Computed values

Formula	Symmetry	Case	Method	Remark	Result	expt.
Al3Ga3N5Sb	P3m1	-	HSE06	-	DOS within ~0.4 eV of E_F 0.065 states/eV per atom	-
GaInLi2Se4	I-4	neutral vacant indium site, 40-atom host supercell	HLE17	-	M_tot per cell 1 μB; maximum site-projected spin moment 0.437 μB	-
AgAu4Sn	C2/m	-	PBEsol	-	heat of formation -0.07 eV/atom	-
Pd6SbV	P4/mmm	neutral vacant palladium site (next to 8 Pd and 4 Sb), 32 atoms per supercell, pure elements as reference	PET-OMat-S (machine-learned potential)	-	formation enthalpy 0.73 eV	-
(100) Ir3Zn7 surface	C2/m	20.0 Å slab	BEEF-vdW	doubtful: it includes the strain energy of another functional's geometry	γ_surf 1.59 J m-2	-
(001) Ag4Cu surface	C2/m	11.4 Å slab	PBEsol	-	γ_surf 1.20 J m-2	-
AlInPSb	R3m	neutral indium on the aluminum site (next to 3 P and 1 Sb), 32-atom host supercell	r2SCANh	-	calculated largest gap near E_F 0.367 eV; calculated HOMO-LUMO energy gap ΔE_HL 0.367 eV	-
(11-20) AlCZr2 surface	R-3m	8.2 Å slab	LDA	-	work function Φ 3.33 eV	-
InGaAl4P2Sb4	Cm	-	r2SCAN	-	volume 27.0 Å3/atom	-
(11-20) Hf2N2Se surface	P63/mmc	5.4 Å slab	r2SCAN	-	γ_surf 1.40 J m-2	-
CoHfMoTi	F-43m	iron at the cobalt position, sublattice concentration 1/8	r2SCAN	-	cell length a 6.293 Å; average distance from the impurity site to the 8 nearest atoms 2.775 Å; relative change in mean atomic volume 1.109 %	-
AgCu2Al2	P4/mbm	-	PBEsol	-	DOS within ~0.2 eV of E_F 0.261 states/eV per atom; elastic tensor component C11 118.2 GPa; elastic tensor component C12 131.4 GPa; elastic tensor component C13 112.0 GPa; elastic tensor component C33 170.5 GPa; elastic tensor component C44 60.42 GPa	-
N4RuTiZr2	P21/m	neutral vacant nitrogen site (next to 3 Ti and 3 Zr), 32-atom host supercell	PBEsol	-	DOS within ~0.4 eV of E_F 0.327 states/eV per atom	-
(11-20) Cd4S4SeZn surface	R3m	6.1 Å slab	LDA	-	CBM depth below vacuum 4.31 eV	-
Na2ZrCl6	R-3	-	LDA	doubtful: it includes the strain energy of another functional's geometry	heat of formation -2.02 eV/atom	Na2ZrCl6 (P-3m1): formation enthalpy -1835 kJ/mol (298 K)
plattnerite (O2Pb)	-	(001) face, 5.1 Å slab	PBEsol	-	ionization potential (IP) 6.33 eV	-
W5Mo7	C2/m	(100) surface, 20.0 Å film	r2SCAN	-	DOS within ~0.2 eV of E_F 0.588 states/eV per atom	-
Cu2O4W	P-1	calcium at the copper position (site 1 of 5), sublattice concentration 1/8	vdW-DF	doubtful: it includes the strain energy of another functional's geometry	substitution energy -4.19 eV	-
Ta2PdS6	C2/m	Fe substituting for Pd, 1 in 5	BEEF-vdW	doubtful: it includes the strain energy of another functional's geometry	substitution energy 0.48 eV	-
Ca6NiAs2	P-62m	-	LDA	-	DOS within ~0.4 eV of E_F 0.555 states/eV per atom	-
Cl6NbRb	R-3m	-	HSE06	-	calculated largest gap near E_F 3.264 eV; calculated HOMO-LUMO energy gap ΔE_HL 3.264 eV	-
(10-10) CoCu2Ni2 surface	P-3m1	8.6 Å slab	r2SCAN+rVV10	-	net magnetic moment μ 0.66 μ_B/atom	-
BiCo2GaNb2	I-42d	neutral vacant gallium site, 24 atoms per supercell, pure elements as reference	GAM	doubtful: it includes the strain energy of another functional's geometry	formation enthalpy 5.01 eV	-
Cu2RuY8	C2/m	-	PBEsol	-	volume 24.6 Å3/atom	-